Simulation summary

Compound  Symmetry  Functional  ΔEf [eV/atom]
monoclinic HgZn4Se5  C2, no. 5  r2SCAN+rVV10  -0.70